Calculated properties

At the r²SCAN level, UPdSb in P6₃/mmc, hexagonal shows a magnetisation of 0.49 T and a spin polarisation at Fermi level of 95 %.

According to r2SCAN+rVV10, SrY2Te4 in P2/m has an energy above hull of 17 meV/atom, a cohesive energy of 4.72 eV/atom, a density of 5.06 g/cm³ and a formation energy with spin-orbit coupling of -1.763 eV/atom.

According to r2SCAN+rVV10, Hg2In2ThI6 in C2/m has an electrons per atom (filled shells, Hg 5d) of 10, a band centre from the valence band top (filled shells, Hg 5d) of -4.61 eV, an electrons per atom (filled shells, In 5s) of 2.0, a band centre from the valence band top (filled shells, In 5s) of -2.82 eV, an electrons per atom (filled shells, In 5p) of 1.0 and an electrons per atom (filled shells, Th 6d) of 2.3.

At the r2SCAN+U level, RaNiOsO6 in P312 shows an electron density of states mass of 1.1 m_e, an effective density of conduction states at 300 K of 2.9e+19 per cm³, a distance to the next conduction band of its spin of 0.33 eV, a hole mass of 7.6 m_e, a hole density of states mass of 11 m_e and an effective density of valence states at 300 K of 9.3e+20 per cm³.

At the r²SCAN level, CuFeCrS₄ in P4₁22, tetragonal shows a resistivity times mean free path along worst axis of 518 ×10⁻¹⁶ Ω m².

At the r²SCAN level, LaAgAl₂Si in I4mm, tetragonal shows a plasma frequency of 3.26 eV, a rms Fermi velocity of 4.96 ×10⁵ m/s, a resistivity times mean free path of 25.1 ×10⁻¹⁶ Ω m², a lowest plasma frequency of 2.31 eV, a highest plasma frequency of 3.65 eV and a resistivity times mean free path along best axis of 21.2 ×10⁻¹⁶ Ω m².

At the r2SCAN+rVV10 level, C₁₁H₁₀O₃N₂S in Cm, monoclinic shows an energy above hull of 242 meV/atom, a cohesive energy of 5.00 eV/atom and a density of 1.62 g/cm³.

According to r2SCAN+rVV10, Cs₃InP₂ in P1̄, triclinic has a mean Bader charge (Cs) of 0.70 e, a mean Bader charge (In) of 0.67 e and a mean Bader charge (P) of -1.39 e.

At the r²SCAN level, EuGd(PO₄)₂ in I4̄m2, tetragonal shows a site moments (Eu) of 5.96 μB and a site moments (Gd) of 6.89 μB.

According to r2SCAN+rVV10, BiSc₃Te₂ in I4/mmm, tetragonal has a plasma frequency of 4.34 eV, a rms Fermi velocity of 5.48 ×10⁵ m/s, a resistivity times mean free path of 15.0 ×10⁻¹⁶ Ω m², a lowest plasma frequency of 4.33 eV, a highest plasma frequency of 4.35 eV and a resistivity times mean free path along best axis of 14.9 ×10⁻¹⁶ Ω m².

According to r2SCAN+rVV10, Ba₂AgS₂I₂ in I4/mmm, tetragonal has a mean Bader charge (Ag) of 0.51 e, a mean Bader charge (Ba) of 1.50 e, a mean Bader charge (S) of -1.01 e and a mean Bader charge (I) of -0.75 e.

According to r2SCAN+U, Sr2CrO4Cl in Pbcm has an electrons per atom (filled shells, Cr 3d) of 3.9, a band centre from the valence band top (filled shells, Cr 3d) of -4.91 eV, an electrons per atom (filled shells, Cl 3p) of 5.8, a band centre from the valence band top (filled shells, Cl 3p) of -3.04 eV, an electrons per atom (filled shells, O 2p) of 5.0 and a band centre from the valence band top (filled shells, O 2p) of -3.89 eV.